Simulation summary

formula; symmetry; functional; electric field gradient (EFG) V_zz at yttrium nuclei [×10²¹ V/m²]; (V_xx − V_yy)/V_zz at the Y site; electric field gradient (EFG) V_zz at copper nuclei [×10²¹ V/m²]; (V_xx − V_yy)/V_zz at the Cu site; magnitude of e²qQ/h at the Cu site [MHz]; highest pure quadrupole resonance frequency of copper [MHz]
Y4Rh2IrCu; P4/mmm; r²SCAN; -3.27; 0.50; -0.20; 0.00; 1.08; 0.540